First-principles data

TaON in C2/m, (110) surface, ending in O over N | DFT (r2SCAN) | Δz of surface O (positive away from the slab center): -0.05 Å
pyrite-type MnTe2(100), Te termination above Mn | r²SCAN+rVV10 | Δz of surface Te (positive away from the slab center): 0.08 Å
half-Heusler TbNiSb(100) in F-43m, half a layer of Ni termination above TbSb | DFT (r2SCAN) | Δz of surface Ni (positive away from the slab center): -0.49 Å
tetragonal strontium cobalt arsenide (SrCo2As2) in I4/mmm, (001) facet, half a layer of Sr termination above As | DFT (r2SCAN) | Δz of surface Sr (positive away from the slab center): -0.42 Å
hexagonal intermetallic SrAu5(11-21) in P6/mmm, half a layer of Au termination above SrAu4 | DFT (r2SCAN) | Δz of surface Au (positive away from the slab center): -0.51 Å
monoclinic BaSiO3(11-1) in C2/c, O (out of SiO) termination above O, Si (out of SiO) and O | DFT (r2SCAN) | Δz of surface O (positive away from the slab center): -0.17 Å
orthorhombic intermetallic La3Au4Zn4(001) in Immm, Au termination above 2 Zn | DFT (r2SCAN) | Δz of surface Au (positive away from the slab center): -0.32 Å
monoclinic Y2Si4CN6(001) in P21/c, half a layer of N termination above N | DFT (r2SCAN) | Δz of surface N (positive away from the slab center): -0.09 Å